Simulation summary

[HSE] UO5Se (P2_1/m, No. 11): calculated least direct gap = 4.19 eV
[r²SCAN] Si2O3Br2 (I2_13, No. 199): energy of formation = -2.2 eV per atom
[r²SCAN] AgCsCl2 (I-42d, No. 122): density = 4.10 g/cm³, energy above competing phases = 36 meV/atom
[r2SCAN+U] Li2MnSn3O8 (P21/c): density = 5.30 g/cm³, energy above competing phases = 68 meV/atom
[r2SCAN+rVV10] Ag3Ba2LiS4 (P-4m2, No. 115): energy of formation = -1.2 eV per atom
[r²SCAN] Sc5N3S3 (Cm, No. 8): volume = 16 Å³ per atom
[r²SCAN] La2Mn2Si2N (C2/m): density = 5.79 g/cm³, energy above competing phases = 32 meV/atom, cohesive energy = 4.92 eV/atom, states at Fermi level = 0.28 per eV per atom
[r2SCAN+rVV10] MgSiSe3 (I-42d, No. 122): energy of formation = -0.9 eV per atom